Ga$_{2}$O$_{3}$ (amorphous), O atom (bonded to 3 Ga; 3.43 Å from the defect) at interstitial H (charge -1; as a hydroxyl; nearest metals Ga at 2.4 Å, Ga at 2.4 Å, Ga at 2.5 Å, Ga at 2.8 Å and Ga at 3.2 Å) | r²SCAN (remark: not checked against measurements; a learned potential made the glass; metals trap two of the electrons, and in HSE06 such forms are almost never as stable as charge +1; includes a lasting rearrangement of the glass; without the cell's charged background, about 0.2 eV higher per unit of positive charge; with the core hole its sign may differ) | O 1s XPS binding energy shift (initial-state approximation) referenced to the mean of all O sites in the defect-free film: -0.72 eV | O 1s BE shift (initial state only, same atom, defective minus pristine): -0.09 eV
the reaction CH2CN* → CH2* + CN* on Co/Si-terminated CoSi(100) | r2SCAN+rVV10//rev-vdW-DF2 (remark: not checked against measurements; the slab's lower magnetic state isn't used) | surface reaction energy ΔE, each adsorbate in its own cell: 0.18 eV
gas-phase reaction Ti(NMe2)(OiPr)3 → Ti(NMe2)(OiPr)2 + OiPr | a collision-limit estimate on r2SCAN-D4//PBE0-D3(BJ) (remark: not checked against measurements) | log10 of the upper-bound first-order rate constant (s⁻¹) in the high-pressure limit at 200 °C: -25.1 | log10 of the upper-bound first-order rate constant (s⁻¹) in the high-pressure limit at 300 °C: -17.1 | log10 of the upper-bound first-order rate constant (s⁻¹) in the high-pressure limit at 400 °C: -11.5
Si dangling bond (three Si back bonds) near the interface of La-doped HfO$_{2}$/SiO$_{2}$/Si(001), at a depth of 0.7 Å in Si, measured from interface 4 between its lower (001) face and SiO$_{2}$ | TASK (remark: one site in one model; the same calculation in HSE06 failed its lab check) | effective U for charge state 0: 1.00 eV
polar o-Hf$_{0.5}$Zr$_{0.5}$O$_{2}$ with 9.38% of the cations replaced by Zn and 4.69% of the O sites left vacant as compensation, at zero stress, single quasirandom Zr$_{15}$Hf$_{14}$Zn$_{3}$O$_{61}$ supercell without domain walls, tensor axes: 1 long axis, 3 along P (P = 0 in fluorite) | HSE06 (remark: not checked against measurements; linear only in small strains) | piezoelectric tensor component d$_{33}$: -1.2 pm/V | piezoelectric tensor component d$_{31}$: 0.2 pm/V | piezoelectric tensor component d$_{32}$: -2.6 pm/V | piezoelectric tensor component d$_{15}$: 2.3 pm/V | piezoelectric tensor component d$_{24}$: 10.0 pm/V | substrate-clamped piezoelectric response d33,f along c: -1.94 pm/V
zinc blende ZnO with Sr on 16.7% of the cation sites, stress-free, one quasi-random Zn40Sr8O48 cell | r2SCAN+rVV10 (remark: not checked against measurements) | total energy relative to the wurtzite structure: 30.1 meV per formula unit
N$_{2}$ on clean anatase TiO$_{2}$(101), undissociated, 0.86 molecules/nm² | r2SCAN+rVV10 | deformation energy of the surface: 0.03 eV | deformation energy of the adsorbate: 0.00 eV | E$_{int}$ between the deformed adsorbate and surface: -0.37 eV | nonlocal dispersion contribution to the adsorption energy: -0.12 eV | ΔE$_{ZPE}$ on adsorption: 0.04 eV | harmonic wavenumber of the highest-frequency adsorbate mode: 2439 cm⁻¹
Ta-substituted InGaZnO$_{4}$ (R3m, 11.1% of the In sublattice, 1.4×10²¹ cm⁻³), crystalline, Ga and Zn in distinct layers, ordered neutral dopants, lattice constants fixed at pristine r2SCAN values, SOC neglected | HSE06 on r2SCAN geometries (remark: this method missed its lab check) | conductivity effective mass along c (pristine host, rigid-band model, same electron density): 1.05 m0 | basal-plane (⊥ c) electron conductivity mass of the pristine host under equivalent rigid-band n-type doping: 0.514 m0
ZrO$_{2}$ with the monoclinic P21/c structure, Sr acceptors on 3.12% of the cation sublattice, O-site vacancies (1.56%) providing charge compensation, +1% biaxial strain relative to the polar phase's (111) plane, lowest-energy orientation for this phase, one Zr$_{31}$SrO$_{63}$ SQS cell | PBEsol (remark: not checked against measurements) | film energy relative to the polar orthorhombic phase (Pca2_1) film: 20.1 meV per formula unit
aqueous cleavage of the In-O bond of In(OH)2(H2O)-OIn(OH)2(H2O) (a cluster model of In2O3) by oxalic acid, pathway with the entering group first bound to the metal, at 1 M etchant with 3 more explicit waters | ωB97M-V/SMD//B3LYP-D4 (remark: this method missed its lab check; includes the metal's uptake of water; the metal may hold too few waters; forms with a further bridge, which can be much lower, were left out) | Gibbs energy change ΔG for forming the prereaction complex from the separated reactants at 25 °C: -81.6 kJ/mol | relative Gibbs energy of TS1 (In-O formation, 25 °C, separated reactants taken as zero): -44.6 kJ/mol | relative Gibbs energy of intermediate 1 (bond intact, new group other than H2O on the metal center, 25 °C, separated reactants = 0): -115.9 kJ/mol | Gibbs free energy of TS2 (In–O bond formation) relative to the separated reactants at 25 °C: -89.0 kJ/mol | second-intermediate free energy referenced to the free reactants (bond not yet broken, entering group other than water bonded to the metal, 25 °C): -143.6 kJ/mol | Gibbs free energy of the product complex relative to the separated reactants at 25 °C: -96.8 kJ/mol
Ni(CH$_{2}$CHCH$_{2}$) on Al/Ni-terminated NiAl(110) with 6.4 preadsorbed Al(CH$_{3}$) per nm², periodic surface cell of 0.94 square nanometres | rev-vdW-DF2 (remark: the layer rearranges into a higher form than its reference, and a lower one may exist) | shortest adsorbate-surface Ni-Ni bond length: 2.45 angstrom | shortest Ni-Al distance (adsorbate Ni, surface Al): 2.55 angstrom | longest Ni-C bond length in the adsorbate: 2.08 angstrom | C–H bond length in the adsorbate: 1.09 angstrom | d(C–C) in the adsorbate: 1.41 angstrom
ZrO$_{2}$ with the monoclinic P21/c structure, Sc acceptors on 6.25% of the cation sublattice, O-site vacancies (1.56%) providing charge compensation, -2% biaxial strain relative to the polar phase's (001) plane, lowest-energy orientation for this phase, one Zr$_{30}$Sc$_{2}$O$_{63}$ SQS cell | HSE06 on r2SCAN+rVV10 geometries (remark: not checked against measurements) | computed E$_{gap}$ (counting any defect levels): 5.1 eV
AlN [P6$_{3}$mc], ordered B-for-Al substitution (1 per 4 Al sites), wurtzite phase, neutral Al$_{3}$BN$_{4}$ cell with P3m1 symmetry, B ordered in complete (0001) layers | RPBE | average cell edge a reduced to the host unit cell: 3.029 angstrom | average lattice parameter c referred to the host unit cell: 4.881 angstrom
reaction TiF$_{2}$(OH)$_{2}$(g) + e⁻ → TiF(OH)$_{2}$⁻(g) + F(g) | ωB97M-V//ωB97X-D3(BJ) (remark: not checked against measurements) | thermochemical onset at 0 K: 5.20 eV
hydroxylated m-HfO$_{2}$($\bar{1}$11) with terminal and bridging OH coverages of 2.3 and 2.3 nm⁻², C atom (in C7H9Ru; bonded to 3 C and Ru) of the adsorbed product of the step O-H* + Ru(EtCp)2 → O-Ru(EtCp)* + EtCpH, surface coverage 0.76 nm⁻² | r2SCAN ΔSCF on r2SCAN+rVV10 geometries (remark: not checked against measurements; the product may have lower forms) | core-level C 1s binding-energy shift (relative to C bonded to 3 C and Ru in gaseous Ru(EtCp)2): 0.24 eV | initial-state part of the C 1s shift (relative to C bonded to 3 C and Ru in gaseous Ru(EtCp)2): 1.13 eV | final-state (screening) part of the C 1s shift (relative to C bonded to 3 C and Ru in gaseous Ru(EtCp)2): -0.89 eV
reaction PhEt* → cyclo[C(CHCH3)CHCHCHCHCH]* + H* on Mo(110), PhEt: ethylbenzene | harmonic transition-state theory on r2SCAN+rVV10//rev-vdW-DF2 (remark: the same calculation in rev-vdW-DF2 missed its lab check on barriers) | log10 k$_{f}$(200 °C) in s⁻¹: 11.9 | log10 k$_{f}$(300 °C) in s⁻¹: 12.0 | log10 k$_{f}$(400 °C) in s⁻¹: 12.1 | log10 of the reverse rate constant in s⁻¹ at 300 °C, per site at unit coverages: 4.3 | log10 of the reactive sticking coefficient at 300 °C: 0.0